First-principles data

Zr3Cu [P4/mmm] | LDA | magnetic moment 0.0 μB/atom
cubic La$_6$YTh [No. 225] | r²SCAN with the coupling to phonons | linear specific heat coefficient at the r2SCAN level 129.21 mJ/(mol K²)
orthorhombic TaCuB$_4$ [No. 38] | r2SCAN | density 8.34 g/cm^3 | atomization energy per atom 6.34 eV atom⁻¹ | DOS at the Fermi level 0.06 per eV per atom
hexagonal W$_3$Se$_4$S$_2$ [No. 187] | rev-vdW-DF2 | magnetic moment 0.0 μB/atom
titanite (calcium titanium silicate) [No. 15] | r2SCAN | computed E$_g$ (direct) 3.58 eV
Zr5ZnSb3 [P63/mcm] | PBEsol, quasi-harmonic to first order | mean linear thermal expansivity at 300 K calculated with the PBEsol functional 8.9 ×10⁻⁶ K⁻¹ | DFT-PBEsol average linear TEC in the range 300–1000 K 9.3 ×10⁻⁶ K⁻¹ | thermodynamic Gruneisen parameter γ$_{th}$ from PBEsol at T = 300 K 1.70 | (∂P/∂T)_V at 300 K from PBEsol 3.33 MPa/K
orthorhombic Ti$_2$MoB$_4$ [No. 25] | r2SCAN | E$_{form}$ -1.0 eV atom⁻¹
orthorhombic Rb$_3$NbTe$_4$ [No. 62] | r²SCAN+rVV10 | density 4.29 g/cm^3 | signed distance to the hull of all other phases (positive above) -49 meV/atom | atomization energy per atom 3.40 eV atom⁻¹
RbTlC4O4 [Cm] | HSE06, on the structure from r²SCAN, of the electrons alone, at long wavelengths | Δn (HSE06) 0.346 | refractive index n (HSE06) 1.756
Ta9O21(PO4) [I-4] | r2SCAN | optical dielectric constant 4.46 | frequency of the lowest-lying optical mode 15 cm-1 | maximum zone-center phonon frequency with LO-TO splitting 1119 cm-1 | highest principal index of refraction 2.12 | maximum principal value of the tantalum Born effective charge tensor 9.86 e
CaInTe2 [I41/amd] | r²SCAN+rVV10 | computed energy gap 0.0 eV
hexagonal Nb$_3$Te$_4$ [No. 176] | r2SCAN | density 7.07 g/cm^3 | signed distance to the hull of all other phases (positive above) -42 meV/atom | atomization energy per atom 4.61 eV atom⁻¹ | DOS at the Fermi level 0.48 per eV per atom
rhombohedral NaBiO$_2$ [No. 166] | r2SCAN | density 7.29 g/cm^3 | atomization energy per atom 3.62 eV atom⁻¹
orthorhombic Ba$_2$BiSb$_2$ [No. 71] | linear response in PBEsol | electron-phonon coupling constant λ 1.31
rhombohedral Ti$_2$TaO [No. 166] | r2SCAN | computed energy gap 0.0 eV
CsBrCl4 [P63/mmc] | r2SCAN | mean atomic volume 35 Å3/atom